## SnWO4 (P21/c), electrons
HSE06 + spin-orbit coupling results
maximum PF/τ at 300 K: 8.2 ×10¹⁰ W/(m K² s)
maximum PF/τ at 600 K: 12 ×10¹⁰ W/(m K² s)
maximum PF/τ at 900 K: 15 ×10¹⁰ W/(m K² s)